Crystal & Space group & Method & Formation enthalpy [eV per atom] \\
\hline
orthorhombic Ti$_{3}$Ir$_{2}$PdZnIn$_{2}$ & Amm2, #38 & PET-MAD-S 1.6 (machine-learned potential) & -0.60 \\